DFT results

We ran rigid-ion Morse (force field) on BaSrTiSnO6 (I-4) (remark: doubtful) and found that its bulk modulus B is 160 GPa.
We ran MACE-MPA-0 (machine-learned potential) on ZnCdSn2O6 (Cm) and found that its bulk modulus B is 100 GPa.
When intermetallic FeCoPt2 (Cmmm) is calculated with EAM (force field), the bulk modulus B is 224 GPa.
We ran PBE on ordered Sn0.5Si0.5C (I-42d) and found that its bulk modulus B is 165 GPa.
When HfTi5N6 (hafnium titanium nitride) (C2/m) is calculated with MACE-MPA-0 (machine-learned potential), the bulk modulus B is 252 GPa.
When Mg3Zn3Te2Se4 (Cm) is calculated with PET-OMat-S+D3(BJ) (machine-learned potential), the bulk modulus B is 50 GPa.
We ran MACE-MPA-0 (machine-learned potential) on AlInGa2O6 (R3) and found that its bulk modulus B is 186 GPa.
We ran MACE-MPA-0 (machine-learned potential) on AgAu (P4/mmm) and found that its bulk modulus B is 103 GPa.
When B4N2PAs (P3m1) is calculated with SevenNet-0 (machine-learned potential) (remark: doubtful: it relaxed to a cell whose proportions differ from the given one's by over 8%), the bulk modulus B is 320 GPa.
When HgZnS2 (Cm) is calculated with MACE-MPA-0+D3(BJ) (machine-learned potential), the bulk modulus B is 67 GPa.
When Mg4S3Te (Amm2) is calculated with MACE-MPA-0 (machine-learned potential), the bulk modulus B is 48 GPa.
We ran MACE-MPA-0 (machine-learned potential) on Ta3NbN4O4 (Cm) and found that its bulk modulus B is 199 GPa.
When ordered In0.25Ga0.75N (P-43m) is calculated with SevenNet-l3i5+D3(BJ) (machine-learned potential), the bulk modulus B is 165 GPa.
When ordered Hf0.8Zr0.2S2 (C2/m) is calculated with SevenNet-0+D3(BJ) (machine-learned potential), the bulk modulus B is 45 GPa.
When InGaAlAs3 (indium gallium aluminum arsenide) (Imm2) is calculated with PBE, the bulk modulus B is 58 GPa.
We ran MACE-MPA-0 (machine-learned potential) on Ni2Cu2Al3 (C2/m) and found that its bulk modulus B is 134 GPa.
When AlIn3PAs2Sb (Amm2) is calculated with PET-OMat-S (machine-learned potential), the bulk modulus B is 55 GPa.
When Cd2Zn3S3Te2 (R3m) is calculated with SevenNet-l3i5 (machine-learned potential), the bulk modulus B is 49 GPa.
When InGaSbBi (R3m) is calculated with PBEsol, the bulk modulus B is 42 GPa.
We ran MACE-MPA-0 (machine-learned potential) on CaFeCoAs2 (calcium iron cobalt arsenide) (I-4m2) (remark: doubtful: it relaxed to a cell whose proportions differ from the given one's by over 8%) and found that its bulk modulus B is 79 GPa.
We ran PBE on Al6AsP2Sb3 (P31m) and found that its bulk modulus B is 59 GPa.
We ran GFN1-xTB (tight binding) on CuAu-ordered GaAs0.5P0.5 and found that its bulk modulus B is 63 GPa.
When KNa2AuO (P4/mmm) is calculated with PBE, the bulk modulus B is 29 GPa.
We ran PBEsol on WMoSi4 (Cmmm) and found that its bulk modulus B is 226 GPa.